Cu2Sb-type MnAlGe (space group P4/nmm) by DFT (r2SCAN) => bulk modulus B<sub>0</sub> 110 GPa
HgRe2O8 (space group P-3m1) by rev-vdW-DF2 => volume per atom 16.0 A^3/atom
LaHg<sub>2</sub> (space group P6/mmm) by r²SCAN+D4 => bulk modulus B<sub>0</sub> 59 GPa
Zr<sub>4</sub>GaN<sub>2</sub> (space group P6<sub>3</sub>/mmc) by DFT-PBEsol (remark: the magnetic order is undecided) => magnetic moment per atom 0.06 μB/atom